[HSE06, of the electrons alone, at long wavelengths] ScGaO3 (space group C2/m): linear birefringence = 0.080, refractive index n = 1.898
[r2SCANh, of the electrons alone, at long wavelengths] CuTaO3 (space group R-3c): linear birefringence = 0.045, refractive index n = 2.582